First-principles data

Formula; Symmetry; Theory; Remark; Formation enthalpy [eV atom⁻¹]
GaNaFr2Cl5F; I4mm, #107; DFT-r2SCAN; -; -2.06
Hg2Mg3S4Se; R3m; PET-OMat-S (machine-learned potential); -; -0.88
Sn2Se3; P-3m1; MACE-MPA-0 (machine-learned potential); doubtful: it includes the strain energy of another functional's geometry; -0.36
MgBa2F6; I4/mmm, #139; DFT-r2SCAN; -; -4.07
AlGa7N4P4; P3m1, #156; r2SCAN+rVV10; doubtful: it includes the strain energy of another functional's geometry; -0.43
Mo3W2Ta; P4/mmm, #123; DFT-PBEsol; -; -0.10
Mg2TaHf; P4/mmm, #123; DFT-HSE06; doubtful: it includes the strain energy of another functional's geometry; 0.36
GaInTe2S; Cm, #8; r2SCAN+rVV10; -; -0.48
Ag6Ca3SrGe2; R3m, #160; DFT-PBEsol; doubtful: it relaxed to a cell whose proportions differ from the given one's by over 8%; -0.32
Al3Cu2Ir; Cmmm, #65; DFT (LDA); doubtful: it includes the strain energy of another functional's geometry; -0.46
Mg2Ni3W; P4/mmm, #123; TPSS; -; -0.03
GeSi4C5; Imm2; DFT-r2SCAN; -; -0.22
Cd2SnSiBi4; I-4, #82; DFT (LDA); doubtful: it includes the strain energy of another functional's geometry; 0.19
RbLiS; P-6m2; DFT-PBEsol; -; -1.16
Al3CuSc3Ge2; P-62m, #189; DFT-HSE06; doubtful: it includes the strain energy of another functional's geometry; -0.69
Al4NP2Sb; P-4m2, #115; PET-MAD-S 1.6 (machine-learned potential); -; -0.53